First-principles data

Task: estimate the HSE06@PBE result for Mg$_{4}$Se$_{3}$Te (P3m1) (-0.8% uniaxial strain along [1-100]).
Answer: theoretical smallest direct gap 2.416 eV